Simulation summary

With DFT-PBEsol, we obtain for indium aluminum antimonide (In4Al3Sb7) (R3m) (R3m configuration, 29% heteroatomic pairs) a volume of 32.3 Å^3/atom.
With DFT (LDA), we obtain for indium rhodium fluoride (InRhF6) (R-3) a B0 of 70 GPa.
With DFT-r2SCAN, we obtain for GePZr3 (Cm) (Cm configuration, 50% heteroatomic pairs) a theoretical VBM–CBM gap of 0.00 eV.
Calculations on La6FeCoC8 (P-1) with PBEsol+DMFT yield a highest long-lived on-site d-electron moment in the paramagnetic (PM) phase of 0.704 μB, a maximum equal-time d-shell moment of 1.796 μB and a quasi-particle mass in units of the bare band mass of 1.489.
With PET-MAD-S 1.6 (machine-learned potential), we obtain for intermetallic Hf2RhCu3 (P4mm) a heat of formation of -0.35 eV/atom.
Calculations on niobium boride (Nb3B2) (P4/mbm) (+3% strain along the [110] axis, no transverse cell relaxation) with DFT-r2SCAN yield a mean nearest-neighbour (NN) spacing of 2.249 Å, a shortest bond length from Nb to its first coordination sphere of 2.460 Å and a maximum distance from Nb to its first-shell neighbors of 2.866 Å.
Calculations on magnesium zinc mercury oxide (Mg2ZnHg3O6) (C2/m) with DFT-PBEsol yield a hole effective mass mh* harmonically averaged over directions of 1.689 m0.
With DFT-HSE06, we obtain for intermetallic VRh3 (Pm-3m) a B0 of 295 GPa.
With DFT (LDA), we obtain for intermetallic TaCoRh6 (P4/mmm) a near-Fermi-level density of states (DOS, window half-width ≈ 0.2 eV) of 1.087 states/eV per atom, a spin polarisation near the Fermi level of -18.98 % and a maximum spin magnetic moment on a single atom of 1.731 μB.
Calculations on intermetallic TaRuCoGa (F-43m) (+1% equibiaxial strain in (111)) with DFT (LDA) yield an orbital moment m_orb of the most strongly magnetic element of 0.030 μB, an elastic strain energy of 3.391 meV/atom and a mean biaxial stress (tension positive) of 4.093 GPa.
Calculations on intermetallic MnPt4Zn (P4/mmm) with rev-vdW-DF2 (remark: not the ground state; doubtful: it includes the strain energy of another functional's geometry) yield a heat of formation of -0.30 eV/atom.
Calculations on zinc(II) selenide (ZnSe) (P63mc) with GW (G₀W₀@PBE) yield a theoretical minimum direct band gap of 2.233 eV. As measured, ZnSe (F-43m) has a band gap of 2.7 eV (p-type).
Calculations on intermetallic Nb2V3Ru3 (Cmmm) with DFT-r2SCAN yield a near-Fermi-level density of states (DOS, window half-width ≈ 0.2 eV) of 0.783 states/eV per atom.
With DFT-r2SCAN, we obtain for intermetallic IrCo5Ag2 (Amm2) (-0.5% [001] uniaxial strain) a near-Fermi-level density of states (DOS, window half-width ≈ 0.2 eV) of 0.695 states/eV per atom, a spin polarisation near the Fermi level of -63.74 %, a maximum spin magnetic moment on a single atom of 2.101 μB, an elastic strain energy of 0.151 meV/atom and an axial stress under uniaxial loading (tensile positive) of -0.679 GPa.
Calculations on intermetallic Au2In4Pb (I4mm) with PET-OMAD-S (machine-learned potential) yield a heat of formation of -0.07 eV/atom.
With DFT-HSE06, we obtain for akimotoite (MgSiO3) (R-3) (-3% uniaxial strain along [1-100]) a theoretical VBM–CBM gap of 8.32 eV. When unstrained MgSiO3 (enstatite, Pbca) is measured, the band gap is 8.8 eV (300 K, normal-incidence specular reflectance).